First-principles data

low-density a-InGaZnO4 (ρ = 5.24 g/cm³), O atom (neighbours Ga at 1.89 Å (which has 3 O), Ga at 1.97 Å (4 O), In at 2.12 Å (5 O); 2.36 Å from the defect) at an O vacancy (charge +1; the missing O was bonded to 2 In, 1 Ga and 1 Zn; nearest metals Ga at 1.8 Å, Zn at 2.3 Å, In at 2.4 Å, In at 3.1 Å and Ga at 3.7 Å); LAK on r2SCAN geometries (remark: a learned potential made the glass; this form is never the stable one in HSE06); s-channel spin population in the atom's projector augmented-wave sphere: 0.011 electrons; p-projected spin density integrated over the atomic PAW sphere: 0.059 electrons